vdW-DF-C09 predicts that LaFe5 in P6/mmm, no. 191 has a formation energy of 0.10 eV/atom.